Formula  Symmetry  Case  Method  Remark  Result  experiment
Ag2TaNbO6  R3  +2.4% biaxial strain in the (11-20) plane  r2SCAN  -  strain energy 9.722 meV atom⁻¹; average in-plane normal stress (+ tensile, − compressive) 5.163 GPa  -
PbAg2GeTe4  Ama2, orthorhombic  -  r2SCAN  -  calculated direct gap Eg,dir 0.846 eV  -
Sn2Cu5Ag4Sb  Cm, monoclinic  biaxial ε∥ = -4.5%, (001) plane  PBEsol  -  strain perpendicular to the (001) plane 7.492 %  -
rhombohedral indium(II) selenide  -  -  PBE+D3(BJ)  -  mh* (harmonic average over directions) 0.104 m₀  hole mass 0.73 m_e (γ, in the basal plane, photoluminescence)
octalithium plumbate  R-3, rhombohedral  -1.6% axial strain in the [0001] direction  r2SCAN  doubtful  mh* (harmonic average over directions) 2.288 m₀  -
Mo2Ti2SeTe7  P3m1, trigonal  -  rev-vdW-DF2  -  DOS near EF (about ±0.4 eV) 0.459 states/eV per atom  -
In3TlNi6  P63/mmc, hexagonal  -  PBE  -  formation energy from the elements -0.07 eV atom⁻¹  -
Zr2HfN3  P-3m1, trigonal  ε = +2.4% along [11-20], all other strain components zero  r2SCAN  -  DOS near EF (about ±0.4 eV) 0.321 states/eV per atom; strain energy 9.359 meV atom⁻¹; uniaxial stress (+ tensile, − compressive) 10.64 GPa  -